DFT results

formula & space group & functional & electron density-of-states effective mass (HSE06) [m_e] & electron Fermi-surface complexity factor calculated with the HSE06 hybrid functional & HSE06 conduction-band effective mass in the light-mass direction [m_e] & effective mass m* of electrons along the axis of largest mass from the HSE06 hybrid functional [m_e] & minimum vertical separation between the two lowest conduction bands near the CBM (HSE06) [eV] & assured Fermi surface complexity factor for electrons from HSE06 \\
\hline
Bi$_{2}$Sb$_{2}$Te$_{3}$Se$_{3}$ & #160 & HSE & 0.43 & 3 & 0.15 & 0.66 & 0.10 & 3 \\